{"compound": "Cs4Cu3F10", "space_group": "C2", "method": "r2SCAN meta-GGA", "calculated minimum direct band gap [eV]": 1.25}